First-principles data

With r2SCAN, we obtain for spinel CdCr₂S₄ (space group Fd-3m) a lattice constant a of 10.28 Å, a density of 4.209 g/cm³ and a mean distance to the nearest neighbour of 2.435 Å. Experimentally, CdCr2S4 (Fd-3m) has a = 10.21 Å (spinel) and a density of 4.243 g/cm³ (spinel, 298 K).
Calculations on MoGeO₄ (space group Cmmm) with SevenNet-0 (machine-learned potential) (remark: doubtful: it relaxed to a cell whose proportions differ from the given one's by over 8%; without LO-TO splitting) yield a highest zone-center phonon of 726 cm⁻¹.
With MACE-MPA-0 (machine-learned potential), we obtain for Ni₄PtSi₃ (space group R3) a lowest optical phonon at the zone centre (negative if imaginary) of 57.96 cm⁻¹.
Calculations on TaMoO₄ (space group P-6m2) with rev-vdW-DF2 yield a density of states within about 0.2 eV of the Fermi level of 0.489 states/eV per atom.